formula; space group; case; method; remark; substitution energy E_sub [eV]
FeSi-type PdAl; -; Ir_Al center, 1 in every 16 substituted; PET-OMat-S (machine-learned potential); -; 2.44
NbRhCu4; F-43m; Hf_Nb center, 1 in every 4 substituted; r2SCAN; -; -1.13
6R-tantalum disulfide; R3m; N_S center (site 1 of 4), 1 in every 16 substituted; r2SCAN+rVV10; doubtful: the cells may differ in a second way, such as a distortion that only some of them made, so their differences needn't come from the stated change; 0.46
chalcopyrite ZnGeP2; I-42d; Te substituting for Ge, 1 in 8; r2SCAN+rVV10; -; 3.01
MnPd5S; P4/mmm; Mg substituting for Mn, 1 in 4; r2SCAN; -; -0.62
Zr5AlPb2; C2/c; Ge_Al center, 1 in every 4 substituted; PET-OMat-S (machine-learned potential); -; -1.00
ordered In0.5Ga0.5Sn; P4/mmm; Cd_Ga center, 1 in every 8 substituted; HSE06; doubtful: the k-mesh, or the interpolation on it, may be too coarse; 0.48
juangodoyite Na2CuC2O6; -; Mg_Na center, 1 in every 8 substituted; r2SCAN; doubtful: it includes the strain energy of another functional's geometry; -1.03
NiAs-type scandium monotelluride; -; Hf_Sc center, 1 in every 24 substituted; r2SCAN; -; 1.79
Ga6Al2N5P3; Pm; C_P center (site 1 of 3), 1 in every 6 substituted; WC; doubtful: it includes the strain energy of another functional's geometry; 1.43
Sn5Te6; C2/m; Se_Te center (site 1 of 2), 1 in every 18 substituted; r2SCAN; -; -0.26
Cu3AsS4; P-43m; Ag substituting for As, 1 in 4; vdW-DF-cx; doubtful: it includes the strain energy of another functional's geometry; 0.66
TiNb3Co7Cu; R3m; Li_Cu center, 1 in every 4 substituted; PET-MAD-S 1.6 (machine-learned potential); -; 0.35
Mo3SnS6Se2; P3m1; As_S center (site 2 of 6), 1 in every 18 substituted; r2SCAN; doubtful: it includes the strain energy of another functional's geometry; 1.65
Ti4NbC3N2; R-3m; Cr_Ti center (site 1 of 2), 1 in every 16 substituted; PBEsol; -; 2.59
ZrMnFeP2; I-4m2; Hf_Zr center, 1 in every 5 substituted; TM; doubtful: it includes the strain energy of another functional's geometry; 0.26